Computed values

MnFePt<sub>3</sub>Ni<sub>3</sub> (space group P-4m2, tetragonal) by GGA-PBEsol -> formation energy -0.2 eV/atom
ZrSSe, sheet by WC -> electron effective mass 0.40 m_e
Cs<sub>3</sub>RbF<sub>4</sub> (space group Cmmm, orthorhombic), uniaxially strained by +1.5% along [100], zero transverse strain by GGA-PBE -> mean distance to the nearest neighbour 2.994 Å, shortest distance from Rb to its first shell of neighbours 2.957 Å, longest distance from Rb to its first shell of neighbours 2.985 Å
Gd2Re3Al2B4 (space group C2/c) by PBE+U -> lattice constant a 7.171 Å, lattice constant b 11.28 Å, lattice constant c 7.800 Å, β of the conventional cell 92.40 °